Formula  Functional  Hole barrier from CaO into AgI [eV]  Electron barrier from AgI into CaO [eV]
Fm-3m CaO(100) on F-43m AgI(100)  r2SCAN+rVV10 with HSE06 band edges  -0.204  2.83